Computed values

Task: estimate the r2SCAN with a full core hole result for an O atom (of a hydroxyl; neighbours Zn at 1.96 Å (which has 4 O), Zn at 2.02 Å (4 O), In at 2.52 Å (5 O); H at 0.963 Å; 0.96 Å from the defect) at interstitial H (charge +1; as a hydroxyl; nearest metals Zn at 2.6 Å, Zn at 2.6 Å and In at 3.1 Å) in low-density non-crystalline InGaZnO4 (mass density 4.75 g/cm³) (remark: such values missed their lab check; a learned potential made the glass).
Answer: E_onset(with defect) − E_onset(without defect) for the same atom's O K-edge absorption 2.39 eV and O K-edge absorption centroid shift relative to the same atom without the defect 0.57 eV

Task: estimate the rev-vdW-DF2//r2SCAN+rVV10 result for the reaction OH* + Si(OH)(OtBu)3 → C12H27O4Si* + H2O (Si(OH)(OtBu)3 = tris(tert-butoxy)(hydroxy)silane) on amorphous SiO2 with 4.1 OH per nm² (1.45 nm² cell) (remark: not checked against measurements; one patch of a glass that a learned potential made; the slab has a lower form).
Answer: ΔE_r for forming the adsorbed products from the non-interacting reactants -1.39 eV, reaction energy including product desorption, relative to the separated reactants -0.74 eV, ΔE, separated reactants → separated products, annealed surface -0.85 eV and desorption energy of the gaseous by-product 0.65 eV